- scandium trialuminide (Pm-3m), vacant Al site (VAl): PBEsol + transition-state theory with r²SCAN vibrations (remark: the same calculation in r2SCAN missed its lab check on diffusion in compounds) log10 of the defect diffusion coefficient in cm²/s at 300 °C -10.3
- the gas-phase reaction ZnCl(acac) → Zn(acac) + Cl, acac: acetylacetonato: a collision-limit estimate on ωB97M(2)//PBE0-D3(BJ) (remark: not checked against measurements) upper limit of log10 k∞ (k∞ in s⁻¹) at 200 °C -32.1, upper limit of log10 k∞ (k∞ in s⁻¹) at 300 °C -23.5, upper limit of log10 k∞ (k∞ in s⁻¹) at 400 °C -17.5
- surface decomposition of CH₂CHCH₂* to CH₂CCH₂* + H* on the Al termination of θ-CuAl₂(001): r²SCAN+rVV10//rev-vdW-DF2 (remark: not checked against measurements) reaction energy for separately adsorbed reactants and products 0.40 eV
- wurtzite aluminum nitride, vacancy-H pair (Va_Al–Hᵢ), charge 0, spin 1, about Cs symmetry, nucleus: Al with 4 N at 1.83 to 1.92 Å, 3.15 Å from the atom with the most spin, mean of 2 alike: HSE06 (remark: the isotropic part lacks core polarization) ²⁷Al isotropic hyperfine coupling constant -4.32 MHz, b(²⁷Al) = (A∥ − A_iso)/2 -0.24 MHz
- titanium nitride (Fm-3m), Cl diffusing interstitially, at the energy minimum Cl displaces one N atom and sits on its lattice site: RPBE + harmonic transition-state theory on rescaled r²SCAN geometries and vibrations (remark: not checked against measurements; the small cell strains the interstitial, raising its energy; the small cell strains the saddle, raising its energy; most of the impurity would be trapped at vacancies, so a measured diffusivity would be lower) log10 of the diffusion coefficient in m²/s at 100 °C -42.3, log10 of the diffusion coefficient in m²/s at 400 °C -26.8, log10 of the diffusion coefficient in m²/s at 800 °C -19.7, Arrhenius activation energy Ea of diffusion at 400 °C 2.57 eV, log10 of the diffusion pre-exponential factor D0 (m²/s) at 400 °C -7.6
- w-Zn₀.₆₇Mg₀.₃₃O:Ca with Ca at 4.17% of cation sites, fully relaxed, single Zn₃₀Mg₁₆Ca₂O₄₈ SQS: r²SCAN+rVV10 (remark: not checked against measurements) √(C33^D/ρ) 6.72 km s⁻¹
- Pt(acac)2 on Pt(111), acac: acetylacetonate: optB88-vdW//rev-vdW-DF2 (remark: the same calculation in rev-vdW-DF2 missed its lab check on binding energies) G_ads (harmonic), 10 Pa, 200 °C -1.00 eV, G_ads (harmonic), 10 Pa, 300 °C -0.66 eV, G_ads (harmonic), 10 Pa, 400 °C -0.33 eV
- densified a-SiO₂, one CO molecule: PBE0-D3(BJ) on r²SCAN+rVV10 geometries (remark: not checked against measurements; the glass is a bond-switching model) median permeation barrier over 5 cells (highest point on the lowest-barrier path through the glass, relative to the free gas) 1.94 eV, overall diffusion barrier along the optimal minimum-energy path (MEP) through the glass, referenced to the lowest-energy site (5-cell median) 1.97 eV
- P + Fe system (two neutral atoms in free space), lowest state found, V(r)/(Z_1Z_2e²/4πε_0r): scalar-relativistic r²SCAN (remark: not checked against measurements) V(r)/[Z₁Z₂e²/(4πε₀r)] at a separation of 0.5 Å 0.0697, V(r)/[Z₁Z₂e²/(4πε₀r)] at a separation of 0.6 Å 0.0485, V(r)/[Z₁Z₂e²/(4πε₀r)] at a separation of 0.7 Å 0.0338, V(r)/[Z₁Z₂e²/(4πε₀r)] at a separation of 0.8 Å 0.0224, V(r)/[Z₁Z₂e²/(4πε₀r)] at a separation of 0.9 Å 0.0147, V(r)/[Z₁Z₂e²/(4πε₀r)] at a separation of 1 Å 0.00983
- vacancy of W in free-standing monolayer WSe2 (2H) under 2% biaxial compression: r²SCAN+rVV10 (remark: such values missed their lab check) (-1/-2) charge transition level above the VBM 1.90 eV, (-1/-2) charge transition level below the CBM -0.14 eV, ε(-1/-2) vs. vacuum -3.36 eV
- amorphous indium gallium zinc oxide with an atomic ratio of In:Ga:Zn = 1:3:2, O atom (bonded to 1 In and 3 Zn; 3.56 Å from the defect) at interstitial H (charge -1; as a hydroxyl; nearest metals Ga at 2.4 Å, Zn at 2.5 Å, In at 3.1 Å, Ga at 3.4 Å and Zn at 3.7 Å): r2SCAN (remark: such values missed their lab check; a learned potential made the glass; it may ionize in a larger cell; metals trap two of the electrons, and in HSE06 such forms are almost never as stable as charge +1) nuclear quadrupole coupling constant C_Q of ¹⁷O -2.78 MHz, electric-field-gradient (EFG) asymmetry η 0.49
- gas-phase reaction Ru(dmbd)(CO)3 → Ru(CO)3 + dmbd, dmbd: 2,3-dimethylbutadiene: PBE0-D3(BJ) (remark: not checked against measurements) molar reaction enthalpy at 298 K 277.6 kJ mol⁻¹, reaction entropy at 298 K and 1 bar 202 J/(mol K)
- hydroxyl-terminated α-Al₂O₃(0001), 15.3 bridging OH per nm², reaction O-H* + SiH4 → O-SiH3* + H2 (first ligand exchange), surface supercell of 1.37 nm²: transition-state theory on r²SCAN+rVV10 (remark: this method missed its lab check on barriers) log10 of the gas-surface reaction rate in s⁻¹ per free site at a reactant gas pressure of 1 Torr and 100 °C -14.0, log10 of the gas-surface reaction rate in s⁻¹ per free site at a reactant gas pressure of 1 Torr and 200 °C -10.6, log10 of the gas-surface reaction rate in s⁻¹ per free site at a reactant gas pressure of 1 Torr and 300 °C -8.3, log10 of the gas-surface reaction rate in s⁻¹ per free site at a reactant gas pressure of 1 Torr and 400 °C -6.7, log10(k/s⁻¹) from the adsorbed state at 100 °C -7.9, log10(k/s⁻¹) from the adsorbed state at 200 °C -3.9
- the gas-phase reaction GaF3 + H2S → GaF2(SH) + HF: CCSD(T)//PBE0-D3(BJ) (remark: not checked against measurements) enthalpy change of the reaction at 298 K -24.9 kJ mol⁻¹
- Zn-Hf co-doped wurtzite GaN with 8.33% Zn and 8.33% Hf on the cation sites, (0001) film, in-plane biaxial strain 0%, a single quasi-random Ga₄₀Zn₄Hf₄N₄₈ configuration: r²SCAN+rVV10 mean Born effective charge of N, ⊥ c -2.68 e, average cc component of the Born effective charge tensor of N -2.85 e
- aqueous Si-N scission with F⁻ as the etching species (Si(NH₂)₃-NHCH₃ cluster for SiCN), 1 M etchant, 3 more waters treated explicitly, associative channel: DLPNO-CCSD(T)/CBS//B3LYP-D4 plus ωB97M-V/SMD solvation (remark: this method missed its lab check; the change with temperature is unreliable; ωB97M-V's Si-N barriers are far below those from measured etch rates) log10 of the Eyring rate constant per bond (s⁻¹) at 80 °C and 1 M etchant -0.8